compound; symmetry; functional; principal component of the electric field gradient at the lead site [×10²¹ V/m²]; lead electric field gradient (EFG) asymmetry parameter
C6H12N6O9Pb; P-1, triclinic; r²SCAN+rVV10; -17.2; 0.44